formula & symmetry & experimental value & functional & remark & result \\
\hline
hexagonal Sc$_5$Si$_3$(10$\bar{1}$0) grown on tetragonal tin dioxide (100) & - & - & r2SCAN+rVV10 & - & closest atomic contact across the interface 1.92 angstrom; interfacial dipole energy -2.87 eV \\
orthorhombic SrNbO$_3$(010) grown on cubic strontium titanate (100) & - & - & r2SCAN+rVV10 & - & closest atomic contact across the interface 2.07 angstrom; interfacial dipole energy -1.57 eV \\
cubic calcium selenide (100)/chalcopyrite copper aluminum ditelluride (001) junction & - & - & r2SCAN+rVV10 with HSE06 band edges & - & valence band lineup (film measured from the substrate) 0.554 eV; conduction band lineup (film measured from the substrate) 1.29 eV \\
film of fcc gold(111) on cubic gallium phosphide (111)B & - & Au on GaP: Schottky barrier for electrons 1.3 eV (300 K, n-type, highest reported value), Schottky barrier for holes 0.94 eV & r2SCAN+rVV10 with HSE06 band edges & this method failed a lab check: a barrier's change between two metals on one substrate & φ$_{Bn}$ 1.41 eV; φ$_{Bp}$ 0.800 eV \\
cubic sodium fluoride (100)/monoclinic lanthanum vanadate (010) junction & - & - & r2SCAN+rVV10 with HSE06 band edges & - & valence band lineup (film measured from the substrate) -1.23 eV; conduction band lineup (film measured from the substrate) 2.48 eV \\
rhombohedral aluminum fluoride (10$\bar{1}$1)/trigonal aluminum phosphate (0001) junction, lattice match 2 & - & - & r2SCAN+rVV10 with HSE06 band edges & - & valence band lineup (film measured from the substrate) -3.11 eV; conduction band lineup (film measured from the substrate) -0.205 eV \\
InGaAs (93.75% In)/In$_{0.625}$Al$_{0.3125}$Ga$_{0.0625}$As heterostructure, coherently strained to (001)-oriented In$_{0.75}$Al$_{0.25}$As & - & - & HSE06 + SOC & - & conduction band lineup (second layer measured from the first layer) 0.408 eV; valence band lineup (first layer measured from the second layer) 0.183 eV; theoretical bandgap of the first layer 0.333 eV; theoretical bandgap of the second layer 0.924 eV \\
P63mc CdS(0001)A on P-3m1 Li2CeP2(0001) & - & - & r2SCAN+rVV10 & - & work of separation (WoS) 0.969 J/m^2; closest atomic contact across the interface 2.35 angstrom; interfacial dipole energy 1.63 eV \\
Fm-3m SrSe(100) on Fm-3m ZrO2(111), fit 2 & - & - & r2SCAN+rVV10 & - & work of separation (WoS) 0.629 J/m^2; closest atomic contact across the interface 2.41 angstrom; interfacial dipole energy -0.612 eV \\
Pnma MoO3(100) on P-6m2 GaSe(0001) & - & - & r2SCAN+rVV10 with HSE06 band edges & - & valence band lineup (film measured from the substrate) -2.79 eV; conduction band lineup (film measured from the substrate) -1.36 eV \\
Fm-3m Al(110) on P-3m1 CaI2(0001) & - & - & r2SCAN+rVV10 with HSE06 band edges & this method failed a lab check: a barrier's change between two metals on one substrate & φ$_{Bn}$ 1.29 eV; φ$_{Bp}$ 2.99 eV \\
cubic cadmium sulfide (110) grown on cubic zinc gallate (110) & - & - & r2SCAN+rVV10 & - & work of separation (WoS) 1.11 J/m^2; closest atomic contact across the interface 2.26 angstrom; interfacial dipole energy -0.624 eV \\
HfZrSi & Fmmm & - & r²SCAN & - & total magnetic moment per atom 0.0 μ_B/atom \\
InN$_3$OSn$_2$ & R$\bar{3}$m, no. 166 & - & an estimate of the branch point (r2SCAN) & - & E$_{CNL}$ − E$_V$ 1.42 eV \\
hexagonal ruthenium(10$\bar{1}$1) grown on hexagonal aluminum nitride (11$\bar{2}$0) & - & - & r2SCAN+rVV10 & - & closest atomic contact across the interface 2.08 angstrom; interfacial dipole energy 0.874 eV \\
orthorhombic potassium peroxide (110) grown on hexagonal beryllium oxide (11$\bar{2}$0) & - & - & r2SCAN+rVV10 & - & work of separation (WoS) 0.717 J/m^2; closest atomic contact across the interface 1.64 angstrom; interfacial dipole energy -2.32 eV \\